Computed values

K<sub>2</sub>CdCl<sub>2</sub>Br<sub>2</sub> (I4/mmm) by WC -> elastic stiffness coefficient c<sub>33</sub> 34.15 GPa, elastic stiffness coefficient c<sub>44</sub> 3.93 GPa, isotropic Poisson ratio (VRH) 0.328, v<sub>L</sub> (polycrystal) 3.069 km/s, transverse acoustic velocity v<sub>T</sub> in polycrystalline form 1.554 km/s, Debye temperature from elastic constants 163.9 K
Co<sub>2</sub>Sn<sub>3</sub> (P-3m1) by HSE06 hybrid DFT -> elastic stiffness coefficient c<sub>33</sub> 219.4 GPa, elastic stiffness coefficient c<sub>44</sub> 63.87 GPa, isotropic Poisson ratio (VRH) 0.402, v<sub>L</sub> (polycrystal) 4.187 km/s, transverse acoustic velocity v<sub>T</sub> in polycrystalline form 1.698 km/s, Debye temperature from elastic constants 221.8 K